According to PBEsol, Nb2VMoC4 (space group R3m) has a C33 of 541.4 GPa, a C44 of 234.4 GPa, a Poisson's ratio νH in the Hill approximation of 0.245, a longitudinal acoustic velocity (polycrystalline average) of 8.781 km/s, a polycrystalline shear wave velocity of 5.103 km/s and a θD from elastic constants of 776.4 K. According to HISS, Al4InP4Sb (space group I-4) has a C33 of 127.3 GPa, a C44 of 60.94 GPa, an ω_max(Γ) of the simulation cell of 443.6 1/cm, a mixing enthalpy with respect to I-4 In5P4Sb and I-4 Al5P4Sb of 3.673 meV per atom, a Poisson's ratio νH in the Hill approximation of 0.262 and a HV (empirical estimate) of 7.129 GPa. At the PBEsol level, YSc2InN (space group P4/mmm) shows a C33 of 229.6 GPa, a C44 of 71.38 GPa, a Poisson's ratio νH in the Hill approximation of 0.200, a longitudinal acoustic velocity (polycrystalline average) of 6.244 km/s, a polycrystalline shear wave velocity of 3.823 km/s and a θD from elastic constants of 473.2 K. According to PBEsol, TaNiCo (space group P63/mmc) has a C33 of 444.0 GPa, a C44 of 33.87 GPa, a Poisson's ratio νH in the Hill approximation of 0.403, a longitudinal acoustic velocity (polycrystalline average) of 4.885 km/s, a polycrystalline shear wave velocity of 1.969 km/s and a θD from elastic constants of 285.5 K. According to PBEsol, BaLaNi2P2 (space group P-3m1) has a C33 of 146.8 GPa, a C44 of 42.20 GPa, a Poisson's ratio νH in the Hill approximation of 0.295, a longitudinal acoustic velocity (polycrystalline average) of 4.932 km/s, a polycrystalline shear wave velocity of 2.660 km/s and a θD from elastic constants of 326.4 K. At the PBEsol level, SrScSb (space group I4/mmm) shows a C33 of 89.41 GPa, a C44 of 24.39 GPa, a Poisson's ratio νH in the Hill approximation of 0.252, a longitudinal acoustic velocity (polycrystalline average) of 4.195 km/s, a polycrystalline shear wave velocity of 2.416 km/s and a θD from elastic constants of 259.3 K. At the HISS level, SnCdZnO3 (space group P-3m1) shows a C33 of 262.9 GPa, a C44 of 40.90 GPa, a Poisson's ratio νH in the Hill approximation of 0.399, a longitudinal acoustic velocity (polycrystalline average) of 5.029 km/s, a polycrystalline shear wave velocity of 2.063 km/s and a θD from elastic constants of 298.0 K. According to LDA, Al4NAs2P (space group I-4) has a C33 of 140.7 GPa, a C44 of 72.76 GPa, a Poisson's ratio νH in the Hill approximation of 0.269, a HV (empirical estimate) of 8.198 GPa, a longitudinal acoustic velocity (polycrystalline average) of 6.985 km/s and a polycrystalline shear wave velocity of 3.928 km/s. At the PBEsol level, Sr2IrGa (space group R3m) shows a C33 of 26.07 GPa, a C44 of 4.50 GPa, a direction-averaged Drude plasma frequency of 3.241 eV, a Drude ħω_p (ab-plane component) of 3.345 eV, a Drude plasma frequency for light polarized along c of 3.022 eV and a (ρλ)_avg over directions of 21.52 10⁻¹⁶ Ω m². According to PBEsol, Ti5Fe (space group P4/mmm) has a C33 of 167.2 GPa, a C44 of 62.39 GPa, a Poisson's ratio νH in the Hill approximation of 0.325, a longitudinal acoustic velocity (polycrystalline average) of 6.160 km/s, a polycrystalline shear wave velocity of 3.135 km/s and a θD from elastic constants of 422.3 K. At the PBEsol level, BaHfV2O8 (space group P-3m1) shows a C33 of 99.66 GPa, a C44 of 24.85 GPa, a Poisson's ratio νH in the Hill approximation of 0.324, a longitudinal acoustic velocity (polycrystalline average) of 4.837 km/s, a polycrystalline shear wave velocity of 2.469 km/s and a θD from elastic constants of 324.5 K. According to PBEsol, PdPbF6 (space group R-3m) has a C33 of 144.9 GPa, a C44 of 24.87 GPa, a Poisson's ratio νH in the Hill approximation of 0.378, a longitudinal acoustic velocity (polycrystalline average) of 3.553 km/s, a polycrystalline shear wave velocity of 1.574 km/s and a θD from elastic constants of 223.0 K. According to PBEsol, Ba2MgF6 (space group I4/mmm) has a C33 of 85.65 GPa, a C44 of 34.73 GPa, a Poisson's ratio νH in the Hill approximation of 0.276, a longitudinal acoustic velocity (polycrystalline average) of 4.604 km/s, a polycrystalline shear wave velocity of 2.559 km/s and a θD from elastic constants of 347.1 K. At the PBEsol level, AgGaSiSe4 (space group I-4) shows a C33 of 50.93 GPa, a C44 of 26.03 GPa, a Poisson's ratio νH in the Hill approximation of 0.290, a longitudinal acoustic velocity (polycrystalline average) of 3.446 km/s, a polycrystalline shear wave velocity of 1.875 km/s and a θD from elastic constants of 214.2 K. According to PBEsol, HfWTi2C4 (space group R3m) has a C33 of 529.3 GPa, a C44 of 222.7 GPa, a Poisson's ratio νH in the Hill approximation of 0.209, a longitudinal acoustic velocity (polycrystalline average) of 7.550 km/s, a polycrystalline shear wave velocity of 4.577 km/s and a θD from elastic constants of 687.2 K. According to PBEsol, Zr3MoRh2 (space group P4/mmm) has a C33 of 278.2 GPa, a C44 of 43.30 GPa, a direction-averaged Drude plasma frequency of 4.347 eV, a Drude ħω_p (ab-plane component) of 4.492 eV, a Drude plasma frequency for light polarized along c of 4.042 eV and a (ρλ)_avg over directions of 11.90 10⁻¹⁶ Ω m². According to PBEsol, W4MoAl (space group P4/mmm) has a C33 of 309.3 GPa, a C44 of 78.89 GPa, a direction-averaged Drude plasma frequency of 3.877 eV, a Drude ħω_p (ab-plane component) of 4.297 eV, a Drude plasma frequency for light polarized along c of 2.858 eV and a (ρλ)_avg over directions of 11.82 10⁻¹⁶ Ω m². At the PBEsol level, Zr3CoPtNiAl3 (space group P-6) shows a C33 of 178.5 GPa, a C44 of 100.2 GPa, a Poisson's ratio νH in the Hill approximation of 0.323, a longitudinal acoustic velocity (polycrystalline average) of 5.617 km/s, a polycrystalline shear wave velocity of 2.870 km/s and a θD from elastic constants of 379.4 K. According to PBEsol, Sc3IrIn2Al3 (space group P-62m) has a C33 of 168.8 GPa, a C44 of 77.09 GPa, a Poisson's ratio νH in the Hill approximation of 0.243, a longitudinal acoustic velocity (polycrystalline average) of 5.287 km/s, a polycrystalline shear wave velocity of 3.079 km/s and a θD from elastic constants of 380.5 K. At the PBEsol level, HfTi3C2As2 (space group P3m1) shows a C33 of 311.8 GPa, a C44 of 156.5 GPa, a Poisson's ratio νH in the Hill approximation of 0.298, a longitudinal acoustic velocity (polycrystalline average) of 6.197 km/s, a polycrystalline shear wave velocity of 3.322 km/s and a θD from elastic constants of 463.3 K. At the HSE06 level, Sr2NiAuP2 (space group P-6m2) shows a C33 of 108.1 GPa, a C44 of 35.74 GPa, a Poisson's ratio νH in the Hill approximation of 0.326, a longitudinal acoustic velocity (polycrystalline average) of 4.264 km/s, a polycrystalline shear wave velocity of 2.165 km/s and a θD from elastic constants of 259.3 K. At the PBEsol level, Ba3SeO6 (space group R-3) shows a C33 of 148.8 GPa, a C44 of 41.40 GPa, a Poisson's ratio νH in the Hill approximation of 0.390, a longitudinal acoustic velocity (polycrystalline average) of 4.714 km/s, a polycrystalline shear wave velocity of 2.005 km/s and a θD from elastic constants of 270.4 K. According to PBEsol, ordered Sr0.5Ca0.5F (space group R-3m) has a C33 of 77.52 GPa, a C44 of 22.78 GPa, a Poisson's ratio νH in the Hill approximation of 0.297, a longitudinal acoustic velocity (polycrystalline average) of 4.914 km/s, a polycrystalline shear wave velocity of 2.641 km/s and a θD from elastic constants of 311.0 K. According to PBEsol, KGaO2 (space group P63/mmc) has a C33 of 237.9 GPa, a C44 of 49.79 GPa, a Poisson's ratio νH in the Hill approximation of 0.280, a longitudinal acoustic velocity (polycrystalline average) of 6.407 km/s, a polycrystalline shear wave velocity of 3.540 km/s and a θD from elastic constants of 512.7 K.